{"compound": "an O vacancy near the interface of amorphous SiO2 on amorphous InGaZnO4 (model 2)", "system": "1.7 Å into the amorphous SiO2 from interface 1, at a site bonded to 2 Si", "method": "HISS", "remark": "one site in one model; includes a wider rearrangement of the stack; not converged with the cell's size; the same calculation in HSE06 missed its lab check", "transition level above valence band of amorphous InGaZnO4 (+2/0) [eV]": 2.87}